Calculated properties

non-crystalline In–Ga–Zn oxide with [In]:[Ga]:[Zn] = 2:1:3, In atom (neighbours O at 2.06, 2.10, 2.15, 2.18 and 2.21 Å; nearest metal Zn at 3.07 Å; 4.63 Å from the defect) at an O vacancy holding one H (charge 0; as H on metal; the missing O was bonded to 2 In and 2 Zn; nearest metals Zn at 1.9 Å, In at 2.0 Å, Zn at 2.0 Å, In at 2.5 Å and In at 3.5 Å) | r2SCAN (remark: a learned potential made the glass; it may ionize in a larger cell; this form is never the stable one in HSE06) | s-channel spin population in the atom's projector augmented-wave sphere: 0.003 electrons | α minus β p-electron population in the atom's PAW sphere: 0.000 electrons | l = 2 spin population in the atom's PAW augmentation sphere: 0.000 electrons
(111)-oriented Si with 100% of its top-layer atoms carrying one CH3 apiece, etch step (*Si)3Si(CH3) + HF(g) + H2O(g) → (*Si)2SiF(CH3) + *SiH + H2O(g) (HF breaking the Si-Si back bond, with H2O as the proton's relay), computational cell spanning 1.15 nm² in the surface plane | r2SCAN+rVV10 | μ⊥(TS) − μ⊥(initial surface) per cell, positive toward the vacuum: 0.01 e Å | partial atomic charge (Hirshfeld) of the reacting F in the transition structure: -0.18 e | partial atomic charge (Hirshfeld) of the reacting O in the transition structure: -0.14 e | post-reaction outward dipole of the simulation cell minus that of the pre-reaction surface (any gas-phase product excluded): -0.06 e Å
methyl-terminated amorphous SiO2 with residual OH (2.8 Si-CH3 and 1.4 OH per nm²), a model of SiOCH, reaction O-H* + Si2Cl6 → O-SiCl3* + SiHCl3, cell footprint 1.45 nm² | ωB97M-V//r2SCAN+rVV10 (remark: not checked against measurements; one patch of a glass that a learned potential made; the slab may have a lower form) | ΔE, separated reactants → adsorbed products: -2.17 eV | ΔEr for non-interacting reactants going to non-interacting products: -1.56 eV | by-product desorption energy: 0.61 eV
vacuum-separated Hf0.5Zr0.5O2 (101) slab containing 2 cation planes and constructed from the tetragonal structure (space group P42/nmc), 4 O replaced (2 F for each) per 45 Å² surface cell per side, layer-by-layer Hf/Zr ordering, indices of the 3.6 × 3.6 × 5.2 Å bulk cell | LDA on r2SCAN+rVV10 geometries (remark: not checked against measurements) | E_rel of the parent crystal (reference: bulk monoclinic P21/c): 84.7 meV per cation
gas-phase reaction SiCl3(CH2CH2CH3) + Si(NH2)(OSiH3)3 → SiCl2(NH2)(CH2CH2CH3) + SiCl(OSiH3)3, second reactant: a molecular model of an amino group on oxide; surface modeled: silicon oxynitride | ωB97X-D3(BJ) | reaction entropy ΔSr (298 K, 1 bar): 15.4 J/(mol K) | ΔZPE of reaction: -0.7 kJ/mol
gaseous InClI, name: chloroiodoindium | ωB97X-D3(BJ) | zero-point vibrational energy (ZPVE): 0.039 eV
N at the Ru(0001)/TiN(111) coincidence interface with Ti-terminated TiN, 1.01 nm² of interface per solute atom, surface cell ratio 16:13, relative rotation 13.9°, residual TiN strain 0.3% / 0.3% | RPBE (remark: not checked against measurements; an idealized interface, with no sites tried inside the TiN) | solute binding energy at the most stable site relative to an interstitial site in bulk Ru, negative if bound: -2.78 eV
zinc-blende GeSi, substitutional Au on the Ge site (Au_Ge) | DD-RSH-CAM (remark: spin-orbit coupling matters here, and is left out; less sure for a partly filled d or f shell) | (+/0) CTL above the VBM: 0.19 eV | (+/0) CTL below the CBM: 0.82 eV | (0/-) CTL above the VBM: 0.50 eV | (0/-) CTL below the CBM: 0.51 eV
Yb-substituted polar orthorhombic HfO2 with Yb on 6.25% of cation sites and 1.56% of the O sites vacant to compensate it, no applied stress, one SQS realization with cell contents Hf30Yb2O63 | LDA (remark: not checked against measurements) | B_VRH: 232 GPa | GH: 111 GPa
Mo in Im-3m, Al migration by the vacancy mechanism, on Mo's site, paired with a vacancy of Mo | RPBE on r2SCAN geometries (remark: not checked against measurements) | 3D migration barrier: 1.31 eV | maximum saddle-point energy of the dopant-moving jumps, with the lowest dopant–vacancy pair as zero: 0.63 eV | impurity–vacancy binding energy (positive if attractive): 0.06 eV
amorphous In-Ga-Zn oxide (In:Ga:Zn = 1:3:2), O atom (bonded to 2 Ga and 2 Zn; to 2 Ga and 1 Zn without the defect; 3.16 Å from the defect) at an O vacancy (charge +2; the missing O was bonded to 2 In and 1 Zn; nearest metals In at 2.2 Å, In at 2.5 Å, Zn at 2.7 Å, Ga at 3.4 Å and Ga at 3.5 Å) | r2SCAN (remark: not checked against measurements; a learned potential made the glass; includes a lasting rearrangement of the glass; without the cell's charged background, about 0.2 eV higher per unit of positive charge; with the core hole its sign may differ) | initial-state ΔBE(O 1s) vs. the O mean in the defect-free film: -0.18 eV | O 1s binding energy shift in the initial-state approximation, relative to the same atom without the defect: 0.16 eV
gaseous ZrCl4(C2H4)⁻, doublet, anion of: tetrachloro(ethylene)zirconium | ωB97X-D3(BJ) | length of the shortest bond between central Zr and ligand Cl: 2.423 Å | maximum centre-to-ligand Zr–Cl distance: 2.450 Å | length of the shortest bond between central Zr and ligand C: 2.400 Å | maximum centre-to-ligand Zr–C distance: 2.408 Å | smallest C2H4-Zr-Cl angle: 85 degrees | largest C2H4-Zr-Cl angle: 120 degrees
non-crystalline InGaZnO4, O atom (of a hydroxyl; neighbours Ga at 2.08 Å (which has 5 O), Zn at 2.11 Å (4 O), In at 2.19 Å (5 O); H at 0.973 Å; 0.97 Å from the defect) at an O vacancy holding two H (charge +2; as one H on metal and a hydroxyl; the missing O was bonded to 2 In and 1 Ga; nearest metals Ga at 1.8 Å, In at 2.1 Å, In at 3.0 Å, Ga at 3.7 Å and Ga at 3.7 Å) | HSE06 ΔSCF on r2SCAN geometries (remark: a learned potential made the glass; without the cell's charged background, about 0.2 eV higher per unit of positive charge) | O 1s XPS binding energy shift vs. the mean over O atoms in the defect-free film: 1.63 eV
single Ru atom inserted into the a-Si:H network at 10 at.% H, in the +1 charge state, mean over the most stable site of each cell | r2SCAN (remark: a learned potential made the glass; an electronic state is unsure; charge or spin leaves the guest in some cells) | spin moment of the whole cell (N↑ − N↓): 1 μ_B
a shorted capacitor of polar (Pca21) ZrO2 (001) between C-ended TaC(111) electrodes, 8 cation planes thick, rock-salt TaC strained to fit the film, abrupt single-domain model, polarization counted from cubic fluorite | LDA on r2SCAN+rVV10 geometries (remark: the same calculation in r2SCAN+rVV10 missed its lab check; an electrode reconstructed; includes any change in the interface's bonding) | change in electron barrier height on polarisation reversal (pointing away from the electrode minus towards it): -0.02 eV
adsorbed SiCl on NiSi(111) (mixed Ni/Si termination, 13.0 Si/nm² preadsorbed), 1.16 nm² of surface per periodic cell | rev-vdW-DF2 | adsorbate net charge from Bader charge analysis: -0.05 e | work function shift upon adsorption: 0.19 eV | wavenumber of the stiffest harmonic adsorbate mode: 526 cm-1